RuAl(110)/wz-AlN(0001)/RuAl(110) stack in short circuit, 8 cation planes thick, CsCl-type RuAl strained to fit the film, abrupt single-domain model, at the interface that the polarization points away from by r2SCAN+rVV10 (remark: not checked against measurements; the electrode is strained by up to 6.2%; an electrode reconstructed) => areal density of contacts from the film's N to the electrode's Al 7.2 per nm², shortest length of contacts from the film's N to the electrode's Al 1.88 Å, mean length of contacts from the film's N to the electrode's Al 2.01 Å, areal density of contacts from the film's N to the electrode's Ru 9.6 per nm², shortest length of contacts from the film's N to the electrode's Ru 2.15 Å, mean length of contacts from the film's N to the electrode's Ru 2.29 Å